Calculated properties

Formula & Symmetry & Functional & Magnetic moment per atom [μB/atom] \\
\hline
monoclinic CsSbO$_{2}$ & #15 & r2SCAN+rVV10 & 0.00 \\
tetragonal NaBa$_{2}$PbH & #123 & r²SCAN & 0.00 \\
TiP2S6 & Fdd2 & r²SCAN & 0.00 \\
trigonal PtTeSe & #156 & r2SCAN+rVV10 & 0.00 \\
rhombohedral Y$_{6}$TeO$_{12}$ & #148 & r²SCAN & 0.00 \\
cubic TlBi & #225 & r²SCAN & 0.00 \\
cubic Pd$_{4}$Te$_{3}$ & #221 & GGA-PBEsol & 0.00 \\
CdZn5 & P-6m2 & GGA-PBEsol & 0.00 \\
triclinic Mg$_{5}$CdTe$_{2}$O$_{12}$ & #1 & PBE0 & 0.00 \\
tetragonal HfHg & #129 & r²SCAN & 0.00 \\
orthorhombic Bi$_{2}$S$_{2}$IBr & #26 & rev-vdW-DF2 & 0.00 \\
GaF3 & R-3c & r²SCAN & 0.00 \\
cubic HfCu & #221 & r²SCAN & 0.36 \\
tetragonal Zn$_{2}$NCl & #122 & r²SCAN & 0.00 \\
trigonal YMgCCl & #164 & HSE06+D3 & 0.00 \\
Ba2ZnMoO6 & P4/mmm & HSE & 0.00 \\